First-principles data

With PBEsol on HSE06 geometries, we obtain for C replacing O ($\mathrm{C_{O}}$) in bixbyite In$_2$O$_3$ (charge +3, spin 1/2, about C1 symmetry, nucleus: In with 3 O at 2.01 to 2.32 Å and 1 C at 2.12 Å, with the most spin) (remark: this charge is never the stable one; the isotropic part lacks core polarization) an indium-115 isotropic HFC constant of 790 MHz and a ¹¹⁵In dipolar hyperfine coupling T (A∥ = A$_{iso}$ + 2T) of 54.2 MHz.